First-principles data

A C atom (in C3H6O; bonded to 3 H and C; one of 2 alike) of reacted acetone (turned into C4H9O (with CH3 from the slab, on Si)) on α-cristobalite SiO2(101) with 2.4 OSiMe3 and 2.4 OH per nm² (coverage 0.61 per nm²) was studied in r²SCAN ΔSCF on r²SCAN+rVV10 geometries (remark: its lab check passed, but had no case like this; one of several forms of this termination; other products may be lower), where its core-level C 1s binding energy (from the vacuum level of the adsorbate-free surface, calibrated to one measured line) equals 289.17 eV.

Within RPBE ΔSCF on r²SCAN+rVV10 geometries, a C atom (bonded to O and Ru, and to 3 Ru of the surface; one of 3 alike) of intact adsorbed tricarbonyl(2,3-dimethylbutadiene)ruthenium on bare Ru(0001) (coverage 0.99 per nm²) (remark: its lab check passed, but had no case like this; at best metastable, as a reacted form is lower) is found to have a core-level C 1s binding energy (from the Fermi level, calibrated to one measured line) of 285.35 eV.